| crystal | space group | method | width of the energy range where the principal components of Re ε differ in sign [eV] | average imaginary part of the interband relative permittivity (800–2500 nm) |
|---|---|---|---|---|
| In5Ni2Y | Immm | DFT-r2SCAN | 0.00 | 34 |
| Ag3Ge4MgSr2 | P-4m2 | DFT-r2SCAN | 0.00 | 31 |